Computed values

near-interface Ga dangling bond (N3 backbonds) + OH, Si3N4 on polar Al0.25Ga0.75N (0.6 Å from interface 1 on the Al0.25Ga0.75N side, metal-face Al0.25Ga0.75N(0001) in contact with Si3N4) was studied in r2SCAN (remark: one site in one model; the defect moves or rebonds away from this site; the site was built around H, so may be tight; a lower structure may be missing; the passivant also bonds to other atoms; its depth differs with its charge; not checked against measurements), where its OH dissociation energy to the free OH radical, Fermi level at the conduction-band edge of Al0.25Ga0.75N equals 4.44 eV. Within HSE06, a C dangling bond (backed by three Si) with added OH near the interface of Al2O3 on 4H-SiC(0001) (at a depth of 1.0 Å in 4H-SiC, measured from interface 2 between its C face (000-1) and Al2O3) (remark: one site in one model; the site was built around H, so may be tight; a lower structure may be missing; its depth differs with its charge; not checked against measurements) is found to have an OH-radical binding energy (bound if >0), q = 0 before and after binding of 3.51 eV and a binding energy (positive if bound) relative to a free OH radical (Fermi level at the VBM of 4H-SiC) of 3.51 eV.